Calculated properties

orthorhombic MgTiVO₄ [Imma, #74], start: HSE06; spin-polarised G₀W₀@HSE06 (with PBEsol+U's spin-orbit coupling added); band gap by G0W0 from HSE06 with spin-orbit coupling: 2.28 eV; splitting of the conduction edge between the spins by G0W0 from HSE06 with spin-orbit coupling: 0.04 eV; margin from the conduction edge up to the lowest empty d level by G0W0 from HSE06 with spin-orbit coupling: 0.00 eV
Fe9O10 [P-1], start: HSE06; spin-polarised G₀W₀@HSE06 (with PBEsol+U's spin-orbit coupling added); band gap by G0W0 from HSE06 with spin-orbit coupling: 1.61 eV; splitting of the conduction edge between the spins by G0W0 from HSE06 with spin-orbit coupling: 0.91 eV; margin from the conduction edge up to the lowest empty d level by G0W0 from HSE06 with spin-orbit coupling: 0.00 eV
ilmenite-type MnGeO3 [R-3], start: HSE06; spin-polarised G₀W₀@HSE06 (with r²SCAN+U's spin-orbit coupling added); band gap by G0W0 from HSE06 with spin-orbit coupling: 4.72 eV; splitting of the conduction edge between the spins by G0W0 from HSE06 with spin-orbit coupling: 0.00 eV; margin from the conduction edge up to the lowest empty d level by G0W0 from HSE06 with spin-orbit coupling: 2.51 eV